Within mBEEF, Ba2SrMg3O6 (C2) is found to have a ΔEf of -2.88 eV atom⁻¹.
Within r2SCAN, tetragonal Ga₂AlNP₂ (No. 119) is found to have a ΔEf of -0.43 eV atom⁻¹.
tetragonal Zr₂Ge (No. 140) was studied in r2SCAN, where its ΔEf equals -0.81 eV atom⁻¹.
tetragonal YPd₂Zn₄ (No. 136) was studied in optB88-vdW (remark: doubtful: it includes the strain energy of another functional's geometry), where its ΔEf equals -0.53 eV atom⁻¹.